formula & space group & theory & modulus of rigidity [GPa] & Young's modulus [GPa] \\
\hline
BaCu10O6 & P42212 & r²SCAN+U & 7 & 21 \\